Calculated properties

[rev-vdW-DF2] solid Dy(thd)3(bipy), molecular crystal, space group P-1, 2 formula units per primitive cell (remark: this method missed its lab check on differences between like compounds): vibrational zero-point energy of the vapour relative to the solid = -5.6 kJ mol⁻¹
[rev-vdW-DF2] sublimation 1/2 Al2(NMe2)4(Me)2(s) → AlC5H15N2(g), molecular crystal, space group P21/c, 4 formula units per primitive cell, hypothetical packing copied from the Ga analogue, an ordered model of a disordered crystal (remark: this method missed its lab check on differences between like compounds): vibrational zero-point energy of the vapour relative to the solid = -5.7 kJ mol⁻¹